First-principles data

The band of the Si-H stretch of SiH bonded to three Si (one mode per cell) at the reacting site after the step NH3(g) → NH2* + H* (at two bonded surface atoms (bare Si and bare Si)) on otherwise H-terminated Si(110) (cell area 1.3 nm²) was studied in r2SCAN+rVV10 (remark: the product may have lower forms), where its ⟨d⟩ of the stretching bonds equals 1.495 angstrom and its longitudinal Cartesian force constant between the bonded atoms equals 15.8 eV/Å².
Within ωB97M-V//ωB97X-D3(BJ), the gas-phase dissociation AsOF2 → AsF2 + O (remark: not checked against measurements) is found to have a bond cleavage energy at 0 K of 3.32 eV.
the gas-phase dissociation AlCpH → AlCp + H was studied in CCSD(T)//ωB97X-D3(BJ) (remark: not checked against measurements), where its bond cleavage energy at 0 K equals 1.13 eV.
Within ωB97M-V//ωB97X-D3(BJ), the gas-phase ion-pair formation e⁻ + ZnMe(OMe) → ZnMe⁺ + OCH3⁻ + e⁻ (remark: not checked against measurements) is found to have a thermodynamic threshold (T = 0 K) of 9.46 eV.